- amorphous SiO₂ surface with an F coverage of 4.1 nm⁻², ligand transfer F* + SiHCl(CH3)2 → H* + SiFCl(CH3)2, which hands H to a top Si atom (originally bonded to 3 O and 1 F), 1.45 nm² slab cell: ωB97M-V//r2SCAN+rVV10 (remark: r2SCAN+rVV10 missed its lab check on barriers; one patch of a glass that a learned potential made; the surface is metastable, as it has a lower form) forward activation barrier starting from the adsorbed reactant 1.93 eV, energy of the TS referenced to the separated reactants 1.40 eV, activation energy of the reverse reaction, measured from the adsorbed products 1.89 eV, overall barrier including desorption (largest rise from any state to a later one) 1.93 eV
- clean AlN(11-20) slab, reaction AlCl3(g) → AlCl2* + Cl* (dissociative adsorption; AlCl2 goes to the N atom and Cl to the Al atom) at two bonded surface atoms (bare Al and bare N), A_cell = 1.07 nm²: rev-vdW-DF2//r2SCAN+rVV10 (remark: r2SCAN+rVV10 missed its lab check on barriers) E(TS) − E(adsorbed reactants) 2.71 eV, E(TS) − E(separated reactants) -0.84 eV, reverse energy barrier starting from an intermediate 2.64 eV
- pristine TiN(100) surface, reaction MgCp2 → Mg(C5H5)* + C5H5* (dissociative adsorption), in-plane supercell area 1.16 nm²: rev-vdW-DF2//r2SCAN+rVV10 (remark: r2SCAN+rVV10 missed its lab check on barriers; a higher saddle may lie on the way; a lower path may exist; a structure isn't fully relaxed; the saddle covers only a later part of the step; the saddle may be that of another motion) activation energy from the start of the reaction path 0.49 eV, apparent barrier referenced to separated reactants -0.38 eV, overall energy barrier (largest rise from any state to a later one) 0.49 eV
- otherwise clean Ge(001)-2×1, reaction CH3* + H* → CH4(g) (recombinative desorption) at facing atoms of two dimer rows (Ge-CH3 and Sn-H), 2.56 nm² cell: HSE06-D3(BJ)//r2SCAN+rVV10 (remark: r2SCAN+rVV10 missed its lab check on barriers) ΔE‡ 1.91 eV, reverse reaction barrier relative to the adsorbed product state 1.92 eV